First-principles data

N_O defect near the interface between amorphous HfO2 and the amorphous InGaZn4O7 beneath it, 2.7 Å into the amorphous InGaZn4O7 from interface 1 by TASK (remark: one site in one model; a metastable level in HSE06; the glass itself may hold the carrier; includes a wider rearrangement of the stack; an unsure charge correction; its depth differs with its charge; the same calculation in HSE06 missed its lab check) → E(+4/+3) − EV, with EV of amorphous InGaZn4O7 1.35 eV, E(+3/+2) − EV, with EV of amorphous InGaZn4O7 1.35 eV